Crystal & Case & Method & Result \\
\hline
gaseous MoO2BrCl & - & ωB97X-D3(BJ) & dipole moment 1.15 D \\
gaseous CH3C(CH2)NCH2 & - & PBE0-D3(BJ) & electric dipole moment 1.20 D; E(HOMO) -6.78 eV; theoretical E$_{LUMO}$ − E$_{HOMO}$ 5.87 eV; zero-point energy 266.6 kJ mol⁻¹; standard molar entropy at 298 K 316 J/(mol K) \\
silicon–rhodium neutral-atom pair in isolation & positive sign corresponds to δ+ on Rh, lowest electronic state obtained & scalar-relativistic r2SCAN & dipole moment function μ(R) at R = 0.2 Å -0.22 D; dipole moment function μ(R) at R = 0.25 Å -1.32 D; dipole moment function μ(R) at R = 0.3 Å -2.24 D; dipole moment function μ(R) at R = 0.35 Å -2.22 D; dipole moment function μ(R) at R = 0.4 Å -0.25 D; dipole moment function μ(R) at R = 0.45 Å -0.20 D \\
gaseous GaMe2(SMe) & - & PBE0-D3(BJ) & dipole moment 1.86 D; orbital energy of the HOMO -6.73 eV; theoretical ΔE$_{HOMO}$-LUMO 6.18 eV; ZPE 290.3 kJ mol⁻¹; standard molar entropy at 298 K 406 J/(mol K); strongest infrared absorption peak, harmonic wavenumber 779 1/cm \\